DFT results

Calculations on Zr(NEtMe)4 adsorbed on bare bixbyite Y2O3(111) (associative (non-dissociative) adsorption at 0.52 nm⁻²) with r²SCAN+rVV10 yield a shortest bond from adsorbate N to surface Y of 2.54 Å, a shortest bond from adsorbate Zr to surface O of 2.16 Å, a largest change in Zr-N bond length on adsorption of 0.197 Å, a largest change in C-N bond length on adsorption of 0.023 Å and a largest change in C-H bond length on adsorption of 0.017 Å.